pair of neutral Y and Sn atoms in vacuum, vs. Ecm, classical scattering on the repulsive part of V(r), lowest state found
functional: scalar-relativistic MP2
remark: not checked against measurements
transport cross section at 100 eV: 5.39 Å²
transport cross section at 300 eV: 3.33 Å²
transport cross section at 1000 eV: 1.85 Å²
transport cross section at 3000 eV: 0.982 Å²